According to r²SCAN+rVV10, t-HfO2:Pr (P42/nmc) with 18.8% Pr on the cation sublattice and 4.69% charge-compensating V_O on the O sublattice (stress-free, Hf26Pr6O61 SQS supercell, one configuration) (remark: the tetragonal cell is distorted, and is tetragonal only on average; nearer to cubic than to tetragonal) has a mean Bader charge of Pr of 2.23 e, a mean Bader charge of Hf of 2.72 e and a mean Bader charge of O of -1.38 e.